Calculated properties

According to r2SCAN molecular dynamics, the Se PKA in WSe2 (2H polytype, bonded to 3 W, 150-atom supercell at 0 K, r2SCAN+rVV10 lattice, recoil along [0.8 -1 0.2 -0.14], 60° off a bond direction, passing 1.5 Å from the Se atom 3.0 Å ahead, single trajectory at 15.7 eV recoil) (remark: may be off, as a trajectory didn't conserve energy well) has a displacement of the primary knock-on atom from its lattice site at 697.46 fs of 4.21 Å and a displacement of the primary knock-on atom from its lattice site at 1042.46 fs of 4.93 Å. According to r2SCAN molecular dynamics, the Si PKA in Si3N4 (β-Si3N4 type, single 106 eV recoil event from a site 4-fold coordinated by N, 182-atom simulation cell at 0 K, initial velocity tilted ≈3° from [0001] and 31° from head-on with a bonded atom, Si lying 2.9 Å along the initial line of flight and 0.1 Å off it) has a displacement of the primary knock-on atom from its lattice site at 412.98 fs of 0.17 Å. At the r2SCAN molecular dynamics level, the O PKA in InGaZnO4 (layered, Ga/Zn-ordered structure, axes b < a < c, bonded to 2 Ga and 2 Zn, 182-atom cell at 0 K, kicked about 3° off [010], 33° from pointing at a bonded neighbour, on a line that passes 0.2 Å from the O atom 3.3 Å ahead, one trajectory after a recoil of 17.2 eV) (remark: may be off, as a trajectory didn't conserve energy well) shows a displacement of the primary knock-on atom from its lattice site at 28.59 fs of 2.47 Å, a displacement of the primary knock-on atom from its lattice site at 41.48 fs of 2.75 Å, a displacement of the primary knock-on atom from its lattice site at 63.89 fs of 2.70 Å, a displacement of the primary knock-on atom from its lattice site at 93.38 fs of 2.88 Å, a displacement of the primary knock-on atom from its lattice site at 138.98 fs of 3.08 Å and a displacement of the primary knock-on atom from its lattice site at 209.51 fs of 3.37 Å. According to r2SCAN molecular dynamics, the Sb PKA in GaSb in F-43m (E_PKA = 14.3 eV, one run, T = 0 K, 144 atoms, CN = 4 (Ga), initial velocity along [-0.2 -1 -0.57], 29° off the PKA→bonded neighbor vector, impact parameter b = 1.3 Å to Ga 2.3 Å ahead) has a displacement of the primary knock-on atom from its lattice site at 7.58 fs of 0.36 Å, a displacement of the primary knock-on atom from its lattice site at 10 fs of 0.47 Å, a displacement of the primary knock-on atom from its lattice site at 15.01 fs of 0.69 Å, a displacement of the primary knock-on atom from its lattice site at 23.38 fs of 1.02 Å, a displacement of the primary knock-on atom from its lattice site at 33.57 fs of 1.33 Å and a displacement of the primary knock-on atom from its lattice site at 52.34 fs of 1.80 Å. According to r2SCAN molecular dynamics, a recoiling Sb atom in Sb2Te3 (tetradymite structure, bonded to 6 Te, 140-atom cell at 0 K, at r2SCAN+rVV10's lattice, kicked along [-1 0.13 0.87 0.07], 18° from pointing at a bonded neighbour, on a line that passes 0.9 Å from the Te atom 2.8 Å ahead, one trajectory after a recoil of 32.6 eV) has a displacement of the primary knock-on atom from its lattice site at 7.58 fs of 0.54 Å, a displacement of the primary knock-on atom from its lattice site at 10.78 fs of 0.77 Å, a displacement of the primary knock-on atom from its lattice site at 15.81 fs of 1.10 Å, a displacement of the primary knock-on atom from its lattice site at 23.96 fs of 1.52 Å, a displacement of the primary knock-on atom from its lattice site at 33.9 fs of 1.83 Å and a displacement of the primary knock-on atom from its lattice site at 50.28 fs of 2.25 Å. According to r2SCAN molecular dynamics, a recoiling In atom in InP in F-43m (bonded to 4 P, 144-atom cell at 0 K, kicked along [0.27 -0.77 1], 48° from pointing at a bonded neighbour, on a line that passes 1.0 Å from the In atom 4.0 Å ahead, one trajectory after a recoil of 15.7 eV) has a displacement of the primary knock-on atom from its lattice site at 837.73 fs of 4.75 Å. At the r2SCAN molecular dynamics level, a recoiling Mo atom in MoS2 (2H polytype, bonded to 6 S, 150-atom cell at 0 K, at r2SCAN+rVV10's lattice, kicked about 3° off [10-10], 65° from pointing at a bonded neighbour, on a line that passes 1.4 Å from the Mo atom 2.8 Å ahead, one trajectory after a recoil of 51.4 eV) shows a displacement of the primary knock-on atom from its lattice site at 6.73 fs of 0.67 Å, a displacement of the primary knock-on atom from its lattice site at 9.07 fs of 0.90 Å, a displacement of the primary knock-on atom from its lattice site at 13.93 fs of 1.34 Å, a displacement of the primary knock-on atom from its lattice site at 20.56 fs of 1.90 Å, a displacement of the primary knock-on atom from its lattice site at 30.67 fs of 2.55 Å and a displacement of the primary knock-on atom from its lattice site at 46.7 fs of 3.29 Å.